Computed values

* KOsCl6 (R-3): r2SCAN+rVV10 ab-plane effective electron mass 9.1 m0, me* along c 7.6 m0